Relaxed structures from a DFT study of Mg on Zn's site at the perfect screw dislocation in ZnS (F-43m)

They can include metastable forms and reference structures, such as a clean host or a free molecule. Learned potentials proposed many of the starting structures, and made any amorphous part.

The defect in the dipole's cell (MgS288Zn287, charge +2), relaxed in r2SCAN:
576
Lattice="20.1315 -18.6379 1.9058 19.5898 18.6379 -1.9058 0 0 15.2456" pbc="T T T"
Zn 24.978 6.636 -0.652
Zn 13.95 9.654 -0.695
Zn 27.185 9.743 -0.746
S 24.98 8.968 -0.604
S 13.951 11.98 -0.646
S 22.78 5.845 -0.542
Zn 18.361 6.571 -0.536
S 18.363 8.903 -0.547
Zn 20.559 9.701 -0.517
S 20.55 12.034 -0.399
Zn 16.14 12.767 -0.444
Zn 22.743 12.832 -0.433
S 16.106 15.091 -0.188
S 22.698 15.162 -0.202
Zn 18.283 15.9 -0.132
S 1.878 -0.384 0.172
Zn 4.058 0.426 0.22
Zn 37.164 0.343 0.262
Zn 11.915 -2.744 0.399
S 34.976 -0.472 0.365
S 8.468 -0.349 0.413
S 4.03 2.751 0.448
S 29.589 -3.445 0.462
Zn 6.22 3.539 0.62
Zn 29.637 -5.774 0.74
Zn 32.731 3.455 0.651
S 6.226 5.868 0.666
Zn 30.485 0.393 0.797
S 32.714 5.79 0.795
S 30.516 2.707 0.857
Zn 8.434 6.615 0.881
Zn 10.636 9.73 0.932
Zn 28.294 6.617 1.026
Zn 9.793 -5.763 1.129
S 10.655 2.681 1.063
S 12.851 5.782 1.113
S 28.29 8.952 1.133
Zn 10.631 0.353 1.16
S 26.087 5.864 1.24
S 15.059 8.88 1.223
S 7.591 -6.557 1.309
Zn 12.862 3.445 1.264
Zn 26.086 3.537 1.289
Zn 15.056 6.549 1.272
Zn 23.869 9.734 1.318
S 9.806 -3.429 1.363
S 17.286 2.678 1.438
S 19.474 5.809 1.376
Zn 21.67 6.608 1.366
S 21.671 8.941 1.381
Zn 17.255 9.668 1.357
Mg 31.747 -2.693 1.485
S 28.325 -0.346 1.497
S 23.895 2.746 1.458
Zn 19.479 3.479 1.485
S 17.25 11.999 1.459
S 23.861 12.068 1.451
Zn 19.439 12.799 1.52
Zn 5.292 -2.664 1.636
S 15.128 -0.458 1.566
S 21.743 -0.386 1.734
Zn 17.314 0.349 1.653
Zn 23.924 0.423 1.684
Zn 21.579 15.936 1.732
S 19.396 15.127 1.753
S 19.662 -3.51 2.054
Zn 15.252 -2.764 2.073
Zn 21.846 -2.705 2.071
S 5.166 -0.357 2.108
S 38.301 -0.42 2.134
Zn 0.764 0.39 2.099
S 26.264 -3.455 2.206
Zn 28.424 -2.624 2.249
Zn 19.746 -15.16 2.328
S 17.517 -6.634 2.35
Zn 19.706 -5.839 2.287
S 13.082 -3.555 2.31
Zn 33.849 0.338 2.329
Zn 7.336 0.451 2.321
S 17.554 -15.962 2.379
S 19.743 -12.826 2.436
Zn 21.938 -12.03 2.445
S 21.94 -9.696 2.427
S 24.129 -6.571 2.352
Zn 15.328 -12.082 2.541
Zn 17.524 -8.967 2.453
Zn 24.137 -8.906 2.489
Zn 26.331 -5.793 2.459
S 33.839 2.673 2.529
S 7.335 2.769 2.537
S 15.328 -9.749 2.586
Zn 13.103 -5.872 2.558
S 31.654 -0.434 2.581
S 28.565 -9.686 2.672
S 30.769 -6.568 2.7
Zn 31.609 6.588 2.728
Zn 29.401 3.498 2.813
S 9.542 5.819 2.816
Zn 10.903 -8.917 2.868
Zn 9.537 3.483 2.924
S 29.402 5.829 2.907
S 11.74 8.921 2.869
S 10.902 -6.581 2.989
Zn 11.745 6.584 2.99
Zn 13.951 9.655 3.115
Zn 27.185 9.744 3.066
Zn 32.98 -5.862 3.156
Zn 6.472 -5.786 3.246
S 11.804 -0.519 3.215
S 13.969 2.651 3.201
S 27.199 2.769 3.186
S 16.165 5.775 3.193
Zn 24.979 6.636 3.159
S 24.98 8.968 3.207
S 13.954 11.981 3.166
Zn 16.167 3.442 3.322
S 22.781 5.846 3.269
Zn 18.362 6.571 3.275
S 18.365 8.903 3.264
Zn 20.56 9.701 3.294
S 32.993 -3.551 3.441
Zn 8.588 -2.62 3.423
Zn 13.979 0.309 3.423
Zn 27.204 0.452 3.406
S 20.594 2.715 3.403
Zn 22.785 3.516 3.36
S 20.551 12.034 3.413
Zn 16.142 12.768 3.369
Zn 22.744 12.832 3.378
S 6.42 -3.447 3.494
S 18.442 -0.419 3.588
S 25.033 -0.359 3.608
Zn 20.627 0.388 3.617
S 16.12 15.091 3.64
S 22.698 15.163 3.609
Zn 35.15 -2.763 3.661
Zn 18.294 15.903 3.686
Zn 18.548 -2.737 3.939
S 16.369 -3.541 3.997
S 22.967 -3.476 4.006
S 1.879 -0.383 3.983
Zn 4.059 0.427 4.032
Zn 25.151 -2.666 4.072
Zn 37.183 0.356 4.072
S 20.863 -15.92 4.22
S 20.821 -6.601 4.205
Zn 23.015 -5.806 4.237
Zn 11.914 -2.744 4.21
S 35 -0.455 4.17
S 8.468 -0.348 4.224
Zn 16.447 -15.183 4.306
Zn 23.053 -15.119 4.263
Zn 18.635 -12.061 4.348
Zn 20.83 -8.934 4.326
Zn 16.406 -5.867 4.252
S 29.684 -3.416 4.308
S 4.031 2.752 4.26
S 16.439 -12.85 4.431
S 23.051 -12.787 4.353
S 18.636 -9.727 4.356
S 25.254 -9.666 4.41
S 27.459 -6.554 4.394
Zn 6.22 3.539 4.431
Zn 25.248 -12 4.464
Zn 14.218 -8.977 4.505
S 14.217 -6.647 4.452
Zn 32.73 3.461 4.468
S 6.226 5.869 4.477
Zn 27.46 -8.893 4.551
Zn 29.661 -5.752 4.563
Zn 30.503 0.394 4.598
S 32.716 5.795 4.608
S 12.011 -9.715 4.745
S 30.516 2.713 4.681
Zn 8.434 6.615 4.692
Zn 10.635 9.724 4.745
Zn 28.294 6.62 4.842
Zn 9.793 -5.763 4.94
S 10.655 2.682 4.874
S 12.851 5.783 4.922
S 28.29 8.954 4.946
Zn 10.631 0.353 4.971
S 15.059 8.879 5.033
S 7.591 -6.556 5.12
Zn 12.862 3.446 5.075
Zn 26.085 3.54 5.103
S 26.087 5.867 5.053
Zn 15.056 6.549 5.082
Zn 23.869 9.734 5.13
S 9.806 -3.428 5.174
S 17.286 2.678 5.248
S 19.474 5.809 5.187
Zn 21.67 6.608 5.177
S 21.671 8.94 5.193
Zn 17.256 9.666 5.168
Zn 31.803 -2.732 5.318
S 28.338 -0.339 5.312
S 23.894 2.748 5.27
Zn 19.479 3.479 5.296
S 17.251 11.996 5.27
S 23.862 12.068 5.262
Zn 19.44 12.798 5.332
Zn 5.292 -2.664 5.448
S 15.128 -0.458 5.377
S 21.742 -0.385 5.545
Zn 17.314 0.349 5.464
Zn 23.923 0.425 5.496
Zn 21.582 15.935 5.546
S 19.4 15.126 5.569
S 19.663 -3.509 5.866
Zn 15.252 -2.764 5.884
Zn 21.847 -2.704 5.883
S 5.166 -0.357 5.92
S 38.306 -0.417 5.947
Zn 0.768 0.392 5.912
S 26.294 -3.446 6.016
Zn 19.753 -15.153 6.14
Zn 19.708 -5.838 6.099
S 13.082 -3.555 6.122
Zn 28.467 -2.614 6.074
Zn 33.846 0.313 6.122
Zn 7.336 0.45 6.132
S 17.561 -15.952 6.191
S 19.747 -12.821 6.247
S 21.945 -9.691 6.238
S 17.518 -6.633 6.161
S 24.137 -6.566 6.163
Zn 21.942 -12.026 6.256
Zn 17.525 -8.966 6.265
Zn 24.142 -8.901 6.301
Zn 26.34 -5.785 6.27
S 31.669 -0.517 6.34
S 33.834 2.654 6.337
S 7.334 2.769 6.348
Zn 15.33 -12.079 6.354
S 15.329 -9.746 6.398
Zn 13.103 -5.872 6.369
S 28.564 -9.687 6.483
S 30.766 -6.577 6.518
Zn 31.608 6.587 6.542
Zn 29.399 3.498 6.628
S 9.541 5.817 6.627
Zn 10.903 -8.916 6.681
Zn 9.537 3.482 6.736
S 29.401 5.829 6.722
S 11.741 8.916 6.68
S 10.902 -6.58 6.801
Zn 11.745 6.581 6.802
Zn 13.95 9.654 6.924
Zn 27.185 9.744 6.879
Zn 32.972 -5.872 6.961
S 11.803 -0.52 7.026
S 13.969 2.65 7.012
S 27.197 2.77 6.999
S 16.166 5.773 7.003
Zn 24.978 6.637 6.972
S 24.98 8.969 7.02
S 13.952 11.981 6.97
Zn 6.473 -5.786 7.058
Zn 16.167 3.44 7.133
S 22.78 5.846 7.081
Zn 18.362 6.569 7.086
S 18.365 8.901 7.075
Zn 20.56 9.7 7.105
S 32.953 -3.558 7.22
Zn 8.588 -2.62 7.234
Zn 13.978 0.308 7.234
Zn 27.203 0.452 7.213
S 20.593 2.715 7.215
Zn 22.784 3.517 7.172
S 20.553 12.032 7.224
Zn 16.141 12.767 7.178
Zn 22.745 12.831 7.19
S 6.42 -3.448 7.305
S 18.441 -0.419 7.399
S 25.032 -0.359 7.417
Zn 20.626 0.389 7.428
S 16.105 15.09 7.44
S 22.7 15.161 7.422
Zn 35.123 -2.764 7.46
Zn 18.282 15.9 7.494
Zn 18.547 -2.737 7.749
S 16.368 -3.542 7.808
S 22.972 -3.475 7.814
S 1.88 -0.384 7.796
Zn 4.059 0.427 7.844
Zn 25.16 -2.667 7.875
Zn 37.176 0.351 7.882
S 20.865 -15.918 8.033
S 20.823 -6.6 8.016
Zn 23.017 -5.806 8.047
Zn 11.914 -2.744 8.022
S 34.992 -0.461 7.978
S 8.467 -0.349 8.035
Zn 16.441 -15.19 8.117
Zn 23.054 -15.118 8.075
Zn 20.831 -8.935 8.137
Zn 16.406 -5.868 8.063
S 29.671 -3.426 8.138
S 4.03 2.751 8.072
S 16.437 -12.855 8.243
S 23.052 -12.787 8.165
Zn 18.633 -12.063 8.16
S 18.636 -9.728 8.167
S 25.253 -9.667 8.222
S 27.457 -6.557 8.207
Zn 6.22 3.538 8.243
Zn 25.248 -12 8.275
Zn 14.218 -8.977 8.317
S 14.217 -6.648 8.263
Zn 32.728 3.448 8.274
S 6.225 5.867 8.289
Zn 27.459 -8.896 8.363
Zn 29.659 -5.76 8.38
Zn 30.502 0.356 8.392
S 32.714 5.784 8.418
S 30.519 2.682 8.481
Zn 8.432 6.611 8.504
S 12.011 -9.716 8.557
Zn 10.634 9.716 8.558
S 10.654 2.68 8.685
S 12.851 5.78 8.734
Zn 28.294 6.617 8.656
Zn 9.793 -5.763 8.753
Zn 10.631 0.352 8.782
S 15.06 8.874 8.839
S 28.289 8.952 8.76
S 7.591 -6.556 8.932
Zn 12.862 3.443 8.886
Zn 26.084 3.539 8.915
S 26.085 5.866 8.865
Zn 15.056 6.545 8.892
Zn 23.868 9.734 8.942
S 9.806 -3.428 8.986
S 19.473 5.809 8.999
Zn 21.669 6.608 8.989
S 21.67 8.94 9.005
Zn 17.256 9.665 8.978
Zn 31.782 -2.743 9.122
S 28.332 -0.351 9.119
S 17.286 2.678 9.06
S 23.893 2.748 9.081
Zn 19.479 3.478 9.108
S 17.252 11.995 9.078
S 23.861 12.068 9.075
Zn 19.44 12.797 9.142
S 15.127 -0.459 9.189
Zn 5.293 -2.664 9.259
Zn 17.313 0.349 9.276
Zn 23.921 0.424 9.305
S 21.74 -0.386 9.355
S 19.397 15.125 9.376
Zn 21.579 15.934 9.356
S 19.66 -3.511 9.675
Zn 15.251 -2.765 9.696
Zn 21.844 -2.705 9.688
S 5.166 -0.358 9.732
Zn 0.763 0.389 9.724
S 26.283 -3.451 9.828
S 38.3 -0.42 9.759
Zn 19.706 -5.84 9.908
S 13.081 -3.555 9.933
Zn 28.454 -2.624 9.895
Zn 33.84 0.307 9.933
Zn 7.335 0.449 9.944
S 17.558 -15.957 10.001
Zn 19.75 -15.156 9.951
S 21.942 -9.694 10.049
S 17.517 -6.635 9.972
S 24.133 -6.569 9.974
S 19.745 -12.824 10.059
Zn 21.939 -12.028 10.068
Zn 17.523 -8.968 10.075
Zn 24.139 -8.904 10.112
Zn 26.335 -5.789 10.082
S 33.831 2.648 10.148
Zn 15.326 -12.085 10.164
S 15.327 -9.751 10.209
Zn 13.102 -5.873 10.181
S 31.665 -0.527 10.15
S 7.333 2.767 10.16
S 28.562 -9.691 10.295
S 30.766 -6.586 10.331
Zn 29.405 3.478 10.432
S 9.54 5.814 10.438
Zn 31.607 6.58 10.351
Zn 10.903 -8.918 10.493
Zn 9.536 3.479 10.548
S 29.403 5.813 10.53
S 11.74 8.909 10.492
S 10.901 -6.581 10.613
Zn 11.745 6.575 10.614
Zn 13.952 9.641 10.732
Zn 27.184 9.744 10.69
Zn 32.971 -5.881 10.769
S 11.803 -0.52 10.838
S 13.969 2.65 10.824
S 27.198 2.763 10.808
S 16.164 5.775 10.816
Zn 24.977 6.637 10.784
S 24.979 8.969 10.831
S 13.958 11.965 10.771
Zn 6.472 -5.786 10.869
Zn 16.166 3.441 10.945
S 22.779 5.845 10.893
Zn 18.361 6.57 10.898
S 18.363 8.902 10.887
Zn 20.559 9.7 10.917
S 32.949 -3.567 11.01
Zn 8.589 -2.621 11.046
Zn 13.978 0.308 11.046
Zn 27.201 0.446 11.021
S 20.592 2.714 11.026
Zn 22.783 3.516 10.983
S 20.551 12.033 11.036
Zn 16.141 12.764 10.987
Zn 22.744 12.831 11.001
S 6.421 -3.448 11.117
S 18.441 -0.42 11.211
S 25.028 -0.361 11.226
Zn 20.626 0.387 11.239
S 16.109 15.088 11.243
S 22.698 15.162 11.232
Zn 35.117 -2.77 11.268
Zn 18.284 15.899 11.302
S 16.368 -3.543 11.619
S 22.957 -3.479 11.622
Zn 18.547 -2.739 11.56
S 1.876 -0.385 11.608
Zn 25.14 -2.67 11.679
Zn 37.169 0.347 11.695
Zn 4.056 0.425 11.655
S 20.861 -15.921 11.844
S 20.817 -6.604 11.827
Zn 11.914 -2.744 11.834
S 34.984 -0.466 11.792
S 8.467 -0.349 11.847
Zn 16.437 -15.194 11.928
Zn 23.051 -15.121 11.887
Zn 20.827 -8.938 11.948
Zn 16.405 -5.87 11.874
Zn 23.01 -5.81 11.857
S 29.665 -3.434 11.947
S 4.028 2.749 11.883
S 23.049 -12.79 11.976
Zn 18.63 -12.066 11.971
S 18.633 -9.732 11.979
S 25.251 -9.67 12.034
S 27.452 -6.562 12.018
S 16.435 -12.859 12.054
Zn 25.246 -12.004 12.087
Zn 14.216 -8.981 12.128
S 14.216 -6.651 12.074
Zn 32.726 3.442 12.086
Zn 6.218 3.535 12.054
S 6.223 5.864 12.1
Zn 27.456 -8.9 12.175
Zn 29.656 -5.768 12.19
Zn 30.499 0.338 12.216
S 32.712 5.779 12.23
S 30.519 2.668 12.294
Zn 8.431 6.607 12.315
S 12.01 -9.722 12.368
Zn 10.631 9.709 12.368
S 10.654 2.68 12.498
S 12.851 5.78 12.547
Zn 28.294 6.615 12.461
Zn 9.793 -5.763 12.564
Zn 10.631 0.352 12.594
S 28.289 8.95 12.568
S 7.59 -6.556 12.744
Zn 12.862 3.444 12.699
Zn 26.084 3.536 12.723
S 26.086 5.864 12.675
Zn 15.055 6.548 12.706
S 15.057 8.879 12.657
S 9.806 -3.429 12.798
S 19.473 5.809 12.81
Zn 21.669 6.608 12.801
S 21.67 8.94 12.816
Zn 17.254 9.666 12.791
Zn 23.868 9.734 12.753
Zn 31.781 -2.769 12.922
S 28.325 -0.361 12.927
S 17.286 2.678 12.872
S 23.893 2.746 12.892
Zn 19.479 3.478 12.92
S 17.249 11.997 12.892
S 23.861 12.068 12.886
S 15.128 -0.459 13.001
Zn 19.438 12.798 12.954
Zn 5.292 -2.664 13.071
Zn 17.314 0.348 13.087
Zn 23.921 0.422 13.116
S 21.74 -0.387 13.167
S 19.396 15.125 13.187
Zn 21.579 15.935 13.167
S 19.659 -3.512 13.487
Zn 15.252 -2.765 13.507
Zn 21.843 -2.707 13.502
S 5.166 -0.358 13.543
Zn 0.759 0.388 13.536
S 26.254 -3.459 13.628
S 38.296 -0.422 13.571
Zn 19.704 -5.841 13.72
S 13.082 -3.556 13.745
Zn 28.422 -2.641 13.692
Zn 33.834 0.301 13.75
S 17.554 -15.96 13.813
Zn 19.746 -15.159 13.762
S 17.515 -6.637 13.784
S 24.125 -6.575 13.784
Zn 7.336 0.449 13.755
S 19.742 -12.827 13.87
Zn 21.937 -12.031 13.879
S 21.938 -9.697 13.86
Zn 17.521 -8.97 13.887
Zn 24.135 -8.909 13.923
Zn 26.325 -5.795 13.889
Zn 15.325 -12.088 13.976
S 15.326 -9.754 14.021
Zn 13.102 -5.873 13.992
S 31.661 -0.545 13.985
S 33.828 2.644 13.962
S 7.334 2.768 13.971
S 28.559 -9.695 14.106
S 30.764 -6.596 14.139
Zn 29.399 3.488 14.232
Zn 31.607 6.583 14.16
Zn 10.902 -8.919 14.302
S 9.541 5.816 14.25
S 29.401 5.821 14.337
S 11.741 8.915 14.306
S 10.901 -6.582 14.424
Zn 9.537 3.481 14.359
Zn 11.745 6.58 14.426
Zn 32.979 -5.911 14.568
S 11.804 -0.52 14.649
S 13.969 2.65 14.636
S 27.198 2.763 14.617
S 16.165 5.775 14.628
Zn 6.472 -5.786 14.681
S 32.963 -3.61 14.782
Zn 27.2 0.445 14.827
S 20.593 2.714 14.838
Zn 16.166 3.442 14.757
Zn 22.784 3.516 14.795
S 6.42 -3.448 14.929
Zn 8.588 -2.62 14.858
Zn 13.979 0.309 14.858
S 18.442 -0.42 15.023
S 25.029 -0.363 15.039
Zn 35.116 -2.781 15.071
Zn 20.627 0.387 15.052
S 16.368 -3.543 15.431
S 22.959 -3.48 15.437
Zn 18.548 -2.739 15.373
Zn 25.143 -2.671 15.494
S 20.817 -6.604 15.639
S 20.86 -15.923 15.655
Zn 16.435 -15.196 15.74
Zn 23.05 -15.122 15.698
Zn 16.405 -5.869 15.686
Zn 23.01 -5.81 15.67
S 23.047 -12.791 15.787
Zn 18.63 -12.067 15.783
S 18.632 -9.732 15.79
S 25.247 -9.674 15.845
Zn 20.827 -8.938 15.76
S 27.439 -6.571 15.827
S 16.434 -12.861 15.866
Zn 25.244 -12.006 15.898
Zn 14.216 -8.979 15.939
S 14.216 -6.649 15.886
Zn 27.452 -8.907 15.986
S 12.01 -9.719 16.178
